DFT results

r2SCAN+rVV10 run on orthorhombic Y3Ru2Al9 (space group Immm), neutral Ru vacancy defect (VRu), 28-atom cell, from the pure elements (remark: doubtful: it includes the strain energy of another functional's geometry) finished: E_f = 2.5 eV
TM run on hexagonal MgLaPd (space group P-62m), neutral Mg antisite on the La site (MgLa), 27-atom cell, from the pure elements (remark: doubtful: it includes the strain energy of another functional's geometry) finished: E_f = 1.0 eV
PBEsol run on WMo2O8, neutral W-on-Mo antisite in a sheet, 33-atom cell, from the pure elements finished: E_f = -0.1 eV
r2SCAN+D3(BJ) run on trigonal Al3B3P4As2 (space group P3m1), neutral B vacancy defect (VB) (next to 4 P), 48-atom cell, from the pure elements (remark: doubtful) finished: E_f = 2.3 eV
r2SCAN+D3(BJ)-ATM run on ScSeCl, neutral Se vacancy in a sheet, 36-atom cell, from the pure elements (remark: doubtful: it includes the strain energy of another functional's geometry) finished: E_f = 4.3 eV
HSE06 run on monoclinic Ti3CuAl2 (space group P2/m), neutral Al vacancy defect (VAl) (site 1 of 3), 24-atom cell, from the pure elements (remark: doubtful: it includes the strain energy of another functional's geometry) finished: E_f = 3.2 eV
PET-OMAD-S (machine-learned potential) run on La2Pt3AgSn4 (space group P-4m2), neutral Pt vacancy (5-fold site), 30-atom cell, from the pure elements finished: E_f = 1.4 eV
r2SCAN+D3(BJ)-ATM run on MgZnGa4O8 (space group C2/m), neutral Ga vacancy (6-fold site), 28-atom cell, from the pure elements (remark: doubtful: it includes the strain energy of another functional's geometry) finished: E_f = 9.5 eV
PBEsol run on trigonal Sc3FeIn3Ge2 (space group P31m), neutral Sc antisite on the Ge site (ScGe), 27-atom cell, from the pure elements finished: E_f = 3.2 eV
r2SCAN+rVV10 run on orthorhombic iron(II) sulfate (space group Pnma), neutral Li in an interstitial position (Li_i), 48-atom cell, from the pure elements (remark: doubtful: it includes the strain energy of another functional's geometry) finished: E_f = -0.8 eV
PBEsol run on monoclinic Sr2FeAs2O6 (space group C2/m), neutral O vacancy defect (VO) (3-fold site), 33-atom cell, from the pure elements finished: E_f = 3.4 eV
r2SCAN run on tetragonal CsNiC2N2Br (space group I4/mmm), neutral C antisite on the N site (CN), 28-atom cell, from the pure elements finished: E_f = 3.5 eV
MACE-MPA-0 (machine-learned potential) run on cadmium(II) iodide, neutral Cd vacancy defect (VCd) in a sheet, 36-atom cell, I-rich finished: E_f = -0.6 eV
LDA run on triclinic SnGe7SeTe7 (space group P1), neutral Se antisite on the Ge site (SeGe) (site 7 of 7), 32-atom cell, from the pure elements (remark: doubtful: it includes the strain energy of another functional's geometry) finished: E_f = 1.0 eV
HSE06 run on rhombohedral Al3BP2As2 (space group R3m), neutral As antisite on the P site (AsP) (site 1 of 2), 32-atom cell, from the pure elements (remark: doubtful: it includes the strain energy of another functional's geometry) finished: E_f = 0.4 eV
PET-OMat-S (machine-learned potential) run on YIrGe (space group Pnma), neutral Ir vacancy, 24-atom cell, from the pure elements finished: E_f = 1.9 eV
LAK run on triclinic Ga2Al2NP3 (space group P1), neutral Ga vacancy defect (VGa) (next to 1 N), 32-atom cell, from the pure elements (remark: doubtful: it includes the strain energy of another functional's geometry) finished: E_f = 3.6 eV
WC run on monoclinic Cd2Hg3STe4 (space group Cm), neutral Hg vacancy defect (VHg) (site 1 of 3), 30-atom cell, from the pure elements (remark: doubtful: it includes the strain energy of another functional's geometry) finished: E_f = 1.7 eV
r2SCAN run on CoNi3Ge4 (space group Pm), neutral Ge vacancy (site 3 of 4), 32-atom cell, from the pure elements finished: E_f = 2.6 eV
PET-MAD-S 1.6 (machine-learned potential) run on Nb6Mo5Al (space group C2/m), neutral Mo vacancy (site 2 of 3), 24-atom cell, from the pure elements finished: E_f = 2.6 eV
r2SCAN+rVV10 run on monoclinic InAl2N2P (space group Cm), neutral P vacancy defect (VP) (next to 4 Al), 36-atom cell, from the pure elements finished: E_f = 3.4 eV
HSE06 run on InGa2P3 (space group P2), neutral Ga-on-P antisite (next to 2 Ga and 2 In), 24-atom cell, from the pure elements (remark: doubtful: it includes the strain energy of another functional's geometry) finished: E_f = 2.6 eV
HSE06 run on tetragonal Au5Ag (space group P4/mmm), neutral N in an interstitial position (N_i), 24-atom cell, Ag-rich (remark: doubtful: it includes the strain energy of another functional's geometry) finished: E_f = 4.7 eV
r2SCAN-L run on ZrGaSe (space group P4/nmm), neutral Se-on-Ga antisite, 24-atom cell, from the pure elements (remark: doubtful: it includes the strain energy of another functional's geometry) finished: E_f = -1.3 eV
HSE06 run on rhombohedral TiTaCo3Cu (space group R3m), neutral Ti antisite on the Ta site (TiTa), 24-atom cell, from the pure elements (remark: doubtful: it includes the strain energy of another functional's geometry) finished: E_f = -0.1 eV
HSE06 run on hexagonal ScHfPd4Ga2 (space group P-6m2), neutral Ga vacancy defect (VGa), 32-atom cell, from the pure elements (remark: doubtful: it includes the strain energy of another functional's geometry) finished: E_f = 2.4 eV
HSE06 run on tetragonal Ba2Pd3AgSb4 (space group P-4m2), neutral Pd vacancy defect (VPd) (4-fold site), 30-atom cell, from the pure elements (remark: doubtful: it includes the strain energy of another functional's geometry) finished: E_f = 1.3 eV
MACE-MPA-0 (machine-learned potential) run on orthorhombic La4HfZrO10 (space group Amm2), neutral O vacancy defect (VO) (next to 1 Hf), 48-atom cell, from the pure elements finished: E_f = 5.1 eV
PET-OMAD-S (machine-learned potential) run on rhombohedral SrPt3 (space group R-3m), neutral Sr vacancy defect (VSr) (16-fold site), 36-atom cell, Pt-rich finished: E_f = 0.9 eV
HSE06 run on In7GaP6As2 (space group Pm), neutral As vacancy (next to 2 Ga and 2 In), 32-atom cell, from the pure elements (remark: doubtful: it includes the strain energy of another functional's geometry) finished: E_f = 3.1 eV
r2SCAN+D3(BJ)-ATM run on tetragonal TiCu2Sb (space group P4/mmm), neutral Ti vacancy defect (VTi), 32-atom cell, from the pure elements finished: E_f = 1.5 eV
r2SCAN run on cubic TaFe4In (space group F-43m), neutral Fe antisite on the Ta site (FeTa), 24-atom cell, from the pure elements finished: E_f = 0.9 eV